Task: estimate the r2SCAN+rVV10 result for Ta5Se2 (P4/mnc, no. 128).
Answer: mass per unit volume 12.98 g/cc, formation energy ΔE_cp relative to the most competing phases 13 meV per atom, atomisation energy per atom 7.18 eV per atom and N(E_F) 0.72 per eV per atom

Q: What does the study of a defect (r2SCAN+rVV10, along one configuration coordinate) give for Be replacing Al in AlPoI (Pmn21, no. 31)?
A: The defect Huang-Rhys factor S is 14.3.

Task: estimate the r²SCAN result for Al2Ac (I41/amd, no. 141).
Answer: cell volume per atom 27.9 Å³ per atom

Task: estimate the RPBE result for the (001) surface of delta-Ni3Nb (slab: large).
Answer: E_ad of C using RPBE 2.12 eV, E_ad of O using RPBE -0.75 eV and carbon adsorption energy minus oxygen adsorption energy calculated with the RPBE functional 2.88 eV

Q: What does r²SCAN give for MoO2 (Pnma, no. 62)?
A: The formation enthalpy is -2.10 eV per atom.
Experimentally, MoO2 (P21/c) has a formation enthalpy of -588.9 kJ/mol (298 K).

Task: estimate the r²SCAN result for Ga2Ni2Ge (P-3m1, no. 164).
Answer: calculated bandgap 0.00 eV

Q: What does r2SCAN+rVV10 give for AlGaSb2 (P-4m2, no. 115)?
A: The static relative permittivity ε_r screening a point charge is 13.5.

Task: estimate the r2SCAN+D4 result for Sb4PoTe2 (R-3m, no. 166).
Answer: total magnetic moment per atom 0.00 μ_B/atom